Ba(NO3)(H2O)8⁺ (aq), capped square antiprismatic, singlet, ligand bound by 1 O; ligand, in any protonation state: nitrate / ωB97M-V/SMD//B3LYP-D4 with no outer waters / Ba-O(ligand) bond order (Wiberg) 0.05 / WBI for the Ba–O_water bond 0.04